At the r²SCAN+DMFT at 600 K with a fixed double counting, paramagnetic level, TiVO₃ in R3c (double counting: fixed, kelvin: 600) shows a paramagnet's largest lasting local moment along one axis by DMFT of 2.47 μB.
According to r²SCAN+DMFT at 600 K, paramagnetic, GeV₃O₉ in P4/ncc (double counting: following, bands: r2scan, kelvin: 600) has a paramagnet's largest lasting local moment along one axis by DMFT of 0.98 μB and a largest instantaneous local moment along one axis by DMFT of 1.63 μB.
At the r²SCAN+DMFT at 600 K, paramagnetic level, Ba₂MnO₄ in I4/mmm (double counting: following, kelvin: 600) shows a paramagnet's largest lasting local moment along one axis by DMFT of 2.93 μB and a largest instantaneous local moment along one axis by DMFT of 3.13 μB.
At the PBEsol+DMFT at 600 K with U = 6.6 eV, paramagnetic level, ordered inverse spinel Mn₂TiO₄ (u: 6.6, double counting: following, bands: pbesol, kelvin: 600) shows a paramagnet's largest lasting local moment along one axis by DMFT of 4.83 μB and a largest instantaneous local moment along one axis by DMFT of 4.85 μB.